First-principles data

DFT-r2SCAN predicts that a (201)-oriented surface of tetragonal Ce2Pt2In intermetallic (space group #127) (terminated by half a plane of In, with Ce beneath) has a specific surface energy of 1.18 J/m².
r2SCAN+U gives the (110) surface of CrTiWO6 (space group P42nm) (ending in 3 O over Cr2Ti2W2O6) a specific surface energy of 1.07 J/m².
DFT-r2SCAN predicts that a (101)-oriented surface of tetragonal Pt4Zn3Al intermetallic (space group #139) (terminated by half a plane of Zn, with Pt, Zn, Pt and Al beneath) has a specific surface energy of 1.86 J/m².
r2SCAN+rVV10 gives a trigonal Bi3TeS2(0001) slab (space group #164) (S-terminated, with Bi beneath) a specific surface energy of 0.15 J/m².
DFT-r2SCAN predicts that an orthorhombic LaTiAsO2(001) slab (space group #63) (terminated by half a plane of LaAs, with O beneath) has a specific surface energy of 1.40 J/m².
DFT-r2SCAN predicts that a zinc orthosilicate-III(100) slab (Zn2O2-terminated, with O beneath) has a specific surface energy of 0.98 J/m².
DFT-r2SCAN predicts that the (20-1) surface of Bi2Ti4O11 (space group C2/c) (ending in O (out of BiTiO2) over BiTiO (out of BiTiO2) and O) has a specific surface energy of 0.96 J/m².
DFT-r2SCAN gives a (111)-oriented surface of cubic Nb6RuPd intermetallic (space group #200) (terminated by half a plane of Pd, with 3 Nb beneath) a specific surface energy of 2.65 J/m².
r2SCAN+rVV10 gives a (11-1)-oriented surface of monoclinic V2Se9 (vanadium selenide) (space group #15) (Se-terminated, with Se and Se beneath) a specific surface energy of 0.18 J/m².
DFT-r2SCAN predicts that a (0001)-oriented surface of hexagonal LaIr3B2 (lanthanum iridium boride) (space group #191) (terminated by half a plane of Ir, with LaB2 beneath) has a specific surface energy of 1.77 J/m².
r2SCAN+rVV10 gives a (10-110)-oriented surface of rhombohedral Ca4MgTe5 (calcium magnesium telluride) (space group #166) (Ca4MgTe5-terminated, with Ca4MgTe5 beneath) a specific surface energy of 0.44 J/m².
DFT-r2SCAN gives a (111)-oriented surface of cubic Ba6In2O (barium indium oxide) (space group #225) (Ba3In-terminated, with O beneath) a specific surface energy of 0.46 J/m².